ferroelectric o-phase (Pca21) Hf$_{0.5}$Zr$_{0.5}$O$_{2}$ (001) layer between two grounded Ti-terminated TiN (111) contacts, 8 cation planes thick, ordered alloy, rock-salt TiN strained to fit the film, abrupt single-domain model, polarization counted from cubic fluorite, polarized from bottom to top, with one added H atom in the bottom electrode, one per 79 Å², neutral cell by r²SCAN+rVV10 (remark: not checked against measurements; the film became distorted at an interface) → distance from the added H to the nearest Ti (after relaxation) 1.74 Å, distance from the added H to the nearest N (after relaxation) 1.91 Å